Simulation summary

[r2SCAN] Ca3SiH2 (Cmcm): number of 3p electrons per silicon atom in filled states = 4.4, centre of gravity of the occupied Si 3p states with respect to the top of the valence band = -0.82 eV, number of 1s electrons per hydrogen atom in filled states = 1.7, centre of gravity of the occupied H 1s states with respect to the top of the valence band = -3.89 eV
[r2SCAN] InAl2N3 (Cc): G-modulus = 101 GPa, Young's modulus = 256 GPa, Poisson's ratio σ = 0.27, calculated density = 4.90 g/cm³, bulk modulus under hydrostatic loading = 184 GPa, elastic anisotropy index Aᵁ = 1.2
[r2SCAN] Cu2TiGa (F-43m): electronic density of states at the Fermi level N(EF) = 0.51 per eV per atom
[HSE06] Rb4SiTe4 (P42/nmc): calculated min. direct gap = 2.53 eV, calculated SOC-corrected band gap = 2.36 eV, calculated minimum vertical band gap in the presence of SOC = 2.41 eV
[r2SCAN] SrCuZn2 (R3m): Vzz(Sr) = -6.84 ×10²¹ V/m², ηQ(Sr) = 0.00, magnitude of CQ(Sr) = 50.5 MHz, highest nuclear quadrupole resonance frequency of strontium = 8.41 MHz, Vzz(Cu) = 6.20 ×10²¹ V/m², ηQ(Cu) = 0.00
[r2SCAN] Ti2PtAs2 (P63/mmc): absorptive part ε2 of the interband dielectric function averaged from 800 to 2500 nm = 39
[r2SCAN] Hf3Ru2 (P4/mmm): ρλ along the worst axis = 37.6 ×10⁻¹⁶ Ω m²
[r2SCAN] ordered Ba0.5Ca0.5GaSi (P63/mmc): CIE 1976 lightness = 73, color coordinate a* = -5, CIE b* = 7, colour coordinate C* (CIELAB) = 8
[r2SCAN] Cu2Au8Ge (Immm): unscreened intraband plasma energy = 5.80 eV, lowest unscreened intraband plasma energy over electric-field directions = 5.02 eV, quasi-static Q_LSPR (−ε1/ε2) at 633 nm = 0.93, solar absorptance αs (opaque) = 28 %, daylight transmission at 10 nm thickness = 30 %, hyperbolic window width = 0.00 eV
[r2SCAN] La2TaRh3Ge4 (P-4m2): calculated density = 9.13 g/cm³
[r2SCAN+rVV10] Cs2RbInCl6 (Pmmn): average Cs Bader charge = 0.89 e, average Rb Bader charge = 0.85 e, average In Bader charge = 1.76 e, average Cl Bader charge = -0.73 e
[r2SCAN] Ti4VIr5 (Pmmm): heat of formation = -0.86 eV/atom
[r2SCAN] V12Ga3P (Pmmm): average QTAIM atomic volume of V = 11.9 Å3, average QTAIM atomic volume of Ga = 17.3 Å3, average QTAIM atomic volume of P = 17.7 Å3
[r2SCAN] Cs2LiFeH6 (P-3m1): calculated electronic band gap = 1.30 eV
[r2SCAN] BaGa7 (C2/m): nearest-neighbour Ga–Ga distance = 2.43 Å, minimum barium–gallium bond distance d_min = 3.49 Å
[r2SCAN] RhZn2Al6 (P-62m): Vzz(Rh) = 5.21 ×10²¹ V/m², ηQ(Rh) = 0.00, Vzz(Zn) = 5.30 ×10²¹ V/m², ηQ(Zn) = 0.00, magnitude of CQ(Zn) = 15.6 MHz, highest nuclear quadrupole resonance frequency of zinc = 4.69 MHz